DFT results

r2SCAN run on tetragonal Ti2Ag intermetallic (I4/mmm), (001) face, 5.9 Å thick layer finished: work function = 4.08 eV
WC run on tetragonal tantalum sulfide (TaS4) (P4/mcc) finished: density of states within about 0.4 eV of the Fermi level = 0.232 states/eV per atom
LDA run on (11-20) R8 germanium surface, 17.5 Å layer with hydrogen surface passivation (remark: doubtful) finished: density of states within about 0.2 eV of the Fermi level = 0.051 states/eV per atom
LDA run on hexagonal titanium germanide (Ti5Ge3) (P63/mcm), neutral hydrogen at an interstitial site, 32-atom supercell finished: density of states within about 0.4 eV of the Fermi level = 0.737 states/eV per atom
LDA run on CuCoAl2 (P4/mmm), (110) surface, 6.0 Å film finished: density of states within about 0.2 eV of the Fermi level = 0.559 states/eV per atom
LDA run on tetragonal magnesium mercury sulfide (MgHgS2) (P4/mmm), (110) face, 16.3 Å thick layer finished: computed band gap = 0.00 eV
LDA run on trigonal GaIn3Se2S2 (P3m1) finished: hole mass (harmonic mean over directions) = 0.154 m_e, energy of mixing from In2SeS and Ga2SeS in the P-6m2 structure = 27.04 meV/atom
PBE run on (111) fluorite-type Sn2Pt surface, 7.6 Å thick layer finished: mean distance to the nearest neighbour = 2.805 Å, distance between the film's outermost nuclei = 5.663 Å, shortest distance between two atoms = 2.766 Å
HSE06@PBE run on (001) cubic zirconium oxysulfide surface (P213), 11.3 Å thick layer finished: electron affinity = 2.12 eV
PBE run on rock-salt TaC (Fm-3m), neutral C interstitial, 32-atom cell, Ta-rich (remark: doubtful: it includes the strain energy of another functional's geometry) finished: formation energy = 7.32 eV
r2SCAN run on monoclinic lithium chromium oxide (Li2CrO3) (Cc) finished: net magnetic moment = 0.33 μB/atom
r2SCAN+SOC run on tetragonal titanium tungsten oxide (TiWO4) (I-4m2) finished: density of states within about 0.2 eV of the Fermi level = 0.303 states/eV per atom
PBEsol run on FeCoNi2 (P4mm) finished: density of states within about 0.2 eV of the Fermi level = 1.006 states/eV per atom, mean Fermi velocity = 2.794 10⁵ m/s, spin polarisation near the Fermi level = -62.10 %, largest spin moment on one atom = 2.519 μB
PET-OMat-S (machine-learned potential) run on rock-salt CsBr (Fm-3m) finished: volume = 50.6 Å³/atom
PBE+D3(BJ) run on WSSe (C2/m), sheet, 1 layer finished: ionization energy = 5.31 eV
GFN1-xTB (tight binding) run on Si2CGe (Pmn21) finished: shear modulus (Hill average) = 57.74 GPa, Young's modulus (Hill average) = 145.9 GPa